| Formula | Symmetry | Case | Method | Remark | Fermi contact hyperfine coupling a_iso of ¹⁷O [MHz] | Electron–nuclear dipolar coupling constant T for ¹⁷O (A∥ = A_iso + 2T) [MHz] | ¹⁷O quadrupole coupling constant [MHz] | net unpaired spin inside the atomic Voronoi polyhedron [electrons] |
|---|---|---|---|---|---|---|---|---|
| monoclinic hafnium dioxide | P2_1/c | Sn_Hf-F_O complex, charge 0, spin 1/2, on the O site with 3 Hf at a mean 2.08 Å, about C1 symmetry, nucleus: O with 2 Hf at 2.01 to 2.10 Å and 1 Sn at 2.05 Å, 2.05 Å from the atom with the most spin | PBEsol on HSE06 geometries | this charge is never the stable one | -64.2 | -11.1 | -2.23 | 0.075 |